Calculated properties

low-density a-InGaZnO$_4$ model with ρ = 5.24 g·cm⁻³, O atom (bonded to 2 In and 2 Zn; to 2 In, 1 Ga and 1 Zn without the defect; 3.61 Å from the defect) at an O vacancy (charge 0; the missing O was bonded to 2 Ga and 1 Zn; nearest metals Zn at 1.5 Å, Ga at 1.5 Å, Ga at 2.6 Å, In at 3.3 Å and In at 3.8 Å) by r2SCAN (remark: such values missed their lab check; a learned potential made the glass; includes a lasting rearrangement of the glass) => quadrupole coupling C_Q of ¹⁷O 2.93 MHz, field-gradient asymmetry η 0.43